Calculated properties

We ran HSE06 hybrid DFT on a $\mathrm{Tc_{Al}}$ center in sapphire (alumina) (total magnetic moment 1 μB for q = +3 and 2 μB for q = +2) (remark: such barriers missed their lab check, and real ones can be far lower) and found that its classical thermal barrier for hole capture from the 1D configuration-coordinate model, starting charge state +2 is 0.14 eV and its Marcus-theory energy barrier to hole capture, initial charge +2 is 0.13 eV. We ran HSE06 hybrid DFT on the $\mathrm{C_{O}}$–$\mathrm{Y_{Zr}}$ pair in monoclinic zirconia (charge +2, spin 1/2, on the O site with 3 Zr at a mean 2.09 Å, about C1 symmetry, nucleus: Y with 6 O at 2.15 to 2.30 Å and 1 C at 2.67 Å, part of the defect, 2.67 Å from the atom with the most spin) (remark: the isotropic part lacks core polarization) and found that its smallest-magnitude principal value of the ⁸⁹Y hyperfine tensor is 1.39 MHz, its ⁸⁹Y HFC principal value (middle in magnitude) is 1.89 MHz and its largest-magnitude principal component of A(⁸⁹Y) is 2.29 MHz. We ran r2SCAN+rVV10 on a neutral Te atom on Sb's site in clean GaSb(110) surface (slab model with a 1.58 nm² lateral cell) and found that its bond-averaged d(Te–host) for Te in the surface atomic layer is 2.70 angstrom, its ⟨d(Te–host)⟩ for Te in atomic layer 2 is 2.74 angstrom, its average Te–host bond length for Te in the third atomic layer is 2.77 angstrom, its mean length of the Te atom's bonds to the host in the fourth atomic layer is 2.75 angstrom and its average Te–host bond length for Te in the sixth atomic layer is 2.74 angstrom. When oxygen interstitial in the subsurface region of W(110) (least strongly bound atom of the O adlayer (10.5 nm⁻², 6 per cell), lowest-energy site at a depth of 2.15 to 4.3 Å, other adatoms remaining on the surface) is calculated with BEEF-vdW on rescaled rev-vdW-DF2 geometries (remark: the same calculation in rev-vdW-DF2 missed its lab check on pure metals), the relative energy (on-surface oxygen taken as zero) is 4.69 eV. When a $\mathrm{Al_{Cd}}$ center in cadmium telluride (CdTe) (atoms exchanged with reservoirs of the pure elements) is calculated with r2SCAN+rVV10 with HSE06 band edges (remark: not checked against measurements), the defect formation energy E^f for a mid-gap Fermi level is -0.07 eV and the stable charge state q at midgap E$_F$ is 1 e. When a free-standing wire, 0.97 nm across and running along [10-10], of tantalum disilicide (TaSi$_2$) (space group P6$_2$22) (wire stoichiometry Ta$_{14}$Si$_{28}$, 42 atoms in the 1D unit cell, temperature 300 K, axial current flow) is calculated with r2SCAN meta-GGA (remark: not checked against measurements; partly reconstructed from the ideal cut), the ballistic quantum conductance at ΔE$_F$ = -0.2 eV is 2.88 G₀, the ballistic quantum conductance at ΔE$_F$ = -0.1 eV is 2.05 G₀, the ballistic quantum conductance at ΔE$_F$ = +0.1 eV is 3.14 G₀ and the ballistic quantum conductance at ΔE$_F$ = +0.2 eV is 2.36 G₀. When the aqueous SiF$_3$-N(CH$_3$)$_2$ + HF$_2$⁻ reaction (Si–N cleavage, SiCN cluster model) (with 3 extra explicit water molecules and 1 M etchant, via an associative route) is calculated with LC-ωPBE-D3(BJ)/SMD//B3LYP-D4 (remark: this method missed its lab check), the ΔG$_{RC}$ relative to isolated reactants (T = 25 °C) is 35.5 kJ/mol, the ΔG‡(TS1) vs. separated reactants (Si–F formation + H transfer, 25 °C) is 42.9 kJ/mol, the Gibbs free energy of the first intermediate (adduct) relative to the separated reactants at 25 °C is -1.4 kJ/mol, the ΔG‡ of TS2 (2 H transfers) measured from the separated reactants at 25 °C is 4.1 kJ/mol, the relative free energy at 25 °C of the adduct formed as the second intermediate, with the sum of the isolated reactants set to zero is -56.0 kJ/mol and the ΔG‡ for Si-F bond formation via TS3 measured from the separated reactants at 25 °C is -39.2 kJ/mol. When the $\mathrm{F_{N}}$–$\mathrm{P_{N}}$ pair in gallium nitride (GaN) (charge +1, spin 1/2, about C1 symmetry, nucleus: F with 3 Ga at 1.99 to 2.29 Å, part of the defect, 2.53 Å from the atom with the most spin) is calculated with r2SCAN on HSE06 geometries (remark: this charge is never the stable one; in a test radical the isotropic part was over 25% off the all-electron value), the a$_{iso}$(¹⁹F) is 1044 MHz and the anisotropic ¹⁹F hyperfine constant b (A∥ = a + 2b) is 104 MHz.